Fe₃Co₂Si₂ (space group P-4m2, #115)
functional: r2SCAN
bulk modulus: 213 GPa

Sc₁₆RhGa₆Al₉ (space group Fm-3m, #225)
functional: r2SCAN
bulk modulus: 85 GPa